Simulation summary

Crystal & Space group & System & Functional & Result \\
\hline
Sr2NiO3Br & P4/nmm & - & r²SCAN & D(E) averaged from about 0.4 eV below to about 0.4 eV above EF 0.268 states/eV per atom; near-EF spin polarization 53.20 %; polycrystalline shear modulus in the Voigt-Reuss-Hill approximation 29.56 GPa; Hill-averaged Young's modulus 71.16 GPa; C11 139.8 GPa; C12 48.23 GPa \\
Mg2GeTe4 & I-42m & - & WC & heat of formation -0.4 eV per atom \\
Na4C4P3N & Fmm2 & Fmm2 configuration & HSE06 & unit-cell edge length a 8.750 Å; b 10.76 Å; c 11.48 Å; ρ 1.517 g/cc; average nearest-neighbor distance 1.831 Å \\
K5AgO2Te & P4/mmm & - & PBEsol & volume per atom 29 Å³ per atom \\
In2S2Se & R-3m & keeping the Sb2S2Se lattice & rev-vdW-DF2 & C33 10.82 GPa; C44 9.14 GPa; polycrystalline Poisson's ratio ν (Hill average) 0.185 \\
Ge4SSeTe2 & C2/m & - & vdW-DF2 & volume per atom 28 Å³ per atom \\
MnFe4Pt3 & Pm & - & PBEsol & net magnetization 0.0 μ_B/atom \\
Cr2NiPt5 & I4/mmm & - & r2SCAN+rVV10 & volume per atom 14 Å³ per atom \\